Computed values

Compound  Symmetry  System  Method  Remark  Result
MgCdI4  P-3m1  (10-14) surface  r2SCAN+rVV10  -  surface energy 0.24 J/m2
AgMg2GaSe4  I-42m, No. 121  -  r2SCAN+rVV10  -  shear modulus 17 GPa; Young's modulus 46 GPa
As2TeO8  P21/c  wavelength: 266, thickness: 1200, diameter: 40, bias: 3, gap: HSE06, bands: semilocal  a photodiode's simulation (drift-diffusion, with HSE06's gap and AMSET on r2SCAN's bands)  -  photodiode bandwidth 11.86 GHz; quantum efficiency at 266 nm 100 %; bandwidth-efficiency product 11.86 GHz; saturation current density 1178.5 A/cm²
defect chalcopyrite ZnGa2Te4 (100)  I-4, No. 82  -  r2SCAN+rVV10  -  surface energy 0.55 J/m2
ZnSiN2  I-42d, No. 122  -  DFT (r2SCAN)  -  density 4.93 g/cm³; energy above competing phases 7 meV/atom; cohesive energy 4.89 eV/atom
CsKS  F-43m, No. 216  -  hybrid DFT (HSE06)  -  calculated band gap 3.82 eV
Mg4ZnTi15N20 (130)  P4/m, No. 83  -  DFT (r2SCAN)  -  surface energy 1.56 J/m2
NaSnP  P63mc  (10-13) surface  r2SCAN+rVV10  may be polar  surface energy 0.75 J/m2